Calculations on a neutral vanadium monovacancy in TiVC2 (R-3m) (28-atom cell) with revPBE yield an electronic DOS in a window of about ±0.4 eV centered on the Fermi energy of 0.346 states/eV per atom.
With DFT (PBEsol), we obtain for ordered LiTa0.5Nb0.5O3 (R-3) a me* of 0.61 m_e.
With PET-MAD-S 1.6 (machine-learned potential), we obtain for BaSrHf2Pt4Bi4 (R3m) (remark: doubtful: the cell and its end members may not have kept one structure) a mixing enthalpy with respect to R3m SrHfPt2Bi2 and R3m BaHfPt2Bi2 of 0.113 meV atom⁻¹.
With r2SCAN meta-GGA, we obtain for substitutional Ge on the Si site in NaAlSi (P4/nmm) (1 in 8) a ΔE_sub of -0.34 eV.
Calculations on a 2D slab of ordered In0.5Ga0.5S0.5Se0.5 (P3m1) (4 layers) with r2SCAN+D3(BJ) yield a computed lowest direct bandgap of 1.084 eV.
With HSE06 hybrid DFT, we obtain for a 2D slab of HfSSe a computed width of the largest electronic gap close to EF of 1.554 eV and a computed ε(lowest unoccupied) − ε(highest occupied) of 1.554 eV.
Calculations on the (0001) surface of 4H-Au (P63/mmc) (16.7 Å film) with DFT (PBEsol) yield an avg. NN distance rNN of 2.868 angstrom, a distance between the top and bottom atomic planes of the slab of 14.34 angstrom and a closest atom–atom distance of 2.868 angstrom.
With DFT-LDA, we obtain for CrMoN2 (P63/mmc) an electronic DOS in a window of about ±0.4 eV centered on the Fermi energy of 0.608 states/eV per atom.